Simulation summary

DFT (r2SCAN) gives Ca4Ga3Pd (#25) a mean atoms-in-molecules (AIM) basin volume for Ca of 16.0 Å3, a mean atoms-in-molecules (AIM) basin volume for Pd of 35.7 Å3 and a mean atoms-in-molecules (AIM) basin volume for Ga of 35.0 Å3. DFT (r2SCAN) gives La2NiCuZn4 (Amm2) a mean atoms-in-molecules (AIM) basin volume for La of 22.3 Å3, a mean atoms-in-molecules (AIM) basin volume for Ni of 16.3 Å3, a mean atoms-in-molecules (AIM) basin volume for Cu of 16.5 Å3 and a mean atoms-in-molecules (AIM) basin volume for Zn of 18.0 Å3. DFT (r2SCAN) gives AgCa6Pd2 (#71) a mean atoms-in-molecules (AIM) basin volume for Ca of 20.0 Å3, a mean atoms-in-molecules (AIM) basin volume for Pd of 44.5 Å3 and a mean atoms-in-molecules (AIM) basin volume for Ag of 53.5 Å3. r²SCAN+U predicts that ClCu2O8Pb2RuSr2 (#123) has a mean atoms-in-molecules (AIM) basin volume for Sr of 16.5 Å3, a mean atoms-in-molecules (AIM) basin volume for Pb of 21.8 Å3, a mean atoms-in-molecules (AIM) basin volume for Cu of 9.4 Å3, a mean atoms-in-molecules (AIM) basin volume for Ru of 9.5 Å3, a mean atoms-in-molecules (AIM) basin volume for O of 12.3 Å3 and a mean atoms-in-molecules (AIM) basin volume for Cl of 27.8 Å3. DFT (r2SCAN) gives AgIr3Sc4 (#123) a mean atoms-in-molecules (AIM) basin volume for Sc of 10.1 Å3, a mean atoms-in-molecules (AIM) basin volume for Ir of 24.6 Å3 and a mean atoms-in-molecules (AIM) basin volume for Ag of 25.2 Å3. DFT (r2SCAN) gives GaPt9Sc2 (#123) a mean atoms-in-molecules (AIM) basin volume for Sc of 9.0 Å3, a mean atoms-in-molecules (AIM) basin volume for Pt of 17.5 Å3 and a mean atoms-in-molecules (AIM) basin volume for Ga of 10.5 Å3. r²SCAN+U predicts that F7VY (#14) has a mean atoms-in-molecules (AIM) basin volume for Y of 11.8 Å3, a mean atoms-in-molecules (AIM) basin volume for V of 6.4 Å3 and a mean atoms-in-molecules (AIM) basin volume for F of 14.4 Å3. DFT (r2SCAN) predicts that MgRhY (#62) has a mean atoms-in-molecules (AIM) basin volume for Y of 16.6 Å3, a mean atoms-in-molecules (AIM) basin volume for Mg of 7.2 Å3 and a mean atoms-in-molecules (AIM) basin volume for Rh of 37.9 Å3.